First-principles data

formula & case & method & length of the Cu–H bond [Å] & length of the shortest copper–copper bond [Å] & longest Cu–Cu bond [Å] & Cu–Si(ads) bond length [Å] \\
\hline
bare Cu(111) & surface Cu atom (bonded to H and 9 Cu, and to Si of the adsorbate; level with the adsorbate-free surface's top heavy atom; one of 2 alike) beside intact adsorbed SiH2(NEt2)2, coverage 0.67 per nm² & r²SCAN+rVV10 & 1.64 & 2.50 & 2.61 & 2.36 \\